DFT results

| formula | space group | case | theory | remark | net magnetization [μB per atom] | experiment |
|---|---|---|---|---|---|---|
| iron gallium arsenide (Fe6GaAs) | P-6m2 | ferromagnetic | GGA-PBE | - | 1.67 | - |
| B1 C1 Co1 | P-6m2 | under 3 GPa pressure | SCAN | - | 0.62 | - |
| barium lanthanum manganese oxide (Ba2La2MnO6) | I4/mmm | -0.5% [110] uniaxial strain | GGA-PBEsol | - | 0.36 | - |
| CoPd | P4/mmm | +2% biaxial strain in the (001) plane, other dimensions held | GGA-PBEsol | - | 1.14 | unstrained CoPd (Fm-3m): saturation moment per atom 1.16 μB (extrapolated to 0 K and infinite field, magnetic induction) |
| bcc cobalt | - | - | BLYP | - | 1.71 | saturation moment per atom 1.41 μB (bcc) |
| MnFeBr4 | - | sheet, +4% uniaxial strain in its plane, at right angles to a shortest lattice vector | r²SCAN | - | 1.50 | - |
| potassium calcium cobalt antimonide (K3Ca3CoSb4) | P63mc | - | GGA-PBE | - | 0.00 | - |
| Hf4IrNi | F-43m | - | GGA-PBE | - | 0.00 | - |
| vanadium titanium oxide (VTiO4) | Cmmm | same cell size and shape as GeTiO4 | DFT-LDA | - | 0.17 | - |
| Ga1 S2 Se2 V1 | P-4m2 | ε_biax = -4.5% in the (001) plane | vdW-DF-cx | - | 0.16 | - |
| intermetallic PdNi2 | I4/mmm | ferromagnetic | WC | - | 0.54 | - |
| vanadium niobium oxide (VNbO4) | Cmmm | - | revTPSS | - | 0.31 | - |
| tetrairon nitride | Pm-3m | +0.5% [001] uniaxial strain | GGA-PBE | - | 2.04 | unstrained Fe4N (Pm-3m): saturation moment per atom 1.78 μB |
| intermetallic Fe5Co4Pt | P4/mmm | - | GGA-PBEsol | - | 2.09 | - |
| Fe2CoPt5Ni2 | P4mm | - | DFT-LDA | - | 1.05 | - |
| manganese bismuth phosphide (Mn2BiP2) | P63/mmc | - | DFT-LDA | - | 0.85 | - |
| vanadium disulfide | Imma | - | AM05 | - | 0.31 | - |
| barium iron tantalate | P4/mmm | -4.5% [110] uniaxial strain | GGA-PBEsol | not the ground state | 0.38 | - |
| strontium cobalt chromium oxide (SrCo4CrO7) | Cmc21 | - | r²SCAN | - | 0.16 | - |
| hafnium vanadium oxide (HfVO4) | P4/mmm | - | GGA-PBEsol | - | 0.17 | - |
| intermetallic NbWCo4 | F-43m | - | GGA-PBE | - | 0.14 | - |
| intermetallic Fe2CoPd | Cmmm | ε_biax = +2% in the (010) plane | GGA-PBEsol | - | 1.88 | - |
| strontium iron oxide (Sr4Fe4O11) | Cmmm | -3% [001] uniaxial strain | GGA-PBEsol | - | 0.73 | - |
| CoCuAl2 | P4/mmm | at 4 GPa | r²SCAN | - | 0.15 | - |